Calculated properties

Formula, Space group, System, Theory, Remark, Top optical phonon [cm-1]
monoclinic ordered Mg₀.₂₅Hg₀.₇₅S₀.₅Te₀.₅, Pm, +0.8% (001) biaxial strain, SevenNet-l3i5 (machine-learned potential), without LO-TO splitting, 305